| formula | symmetry | theory | computed band gap [eV] |
|---|---|---|---|
| Ir₂SiS₃ | P2₁, No. 4 | HSE06 | 0.4 |